Computed values

1. a single Cr adatom on monolayer MoSe2: r2SCAN+rVV10 shortest adatom–Se bond length at the saddle point of the hop with the lowest activation energy 2.60 Å, zTS − z_top(clean) for the lowest-barrier hop 2.00 Å, Bader partial charge at the lowest-barrier hop's transition state 0.48 e, absolute Hirshfeld spin moment of the adatom at the saddle point of the easiest hop 5.05 Bohr magnetons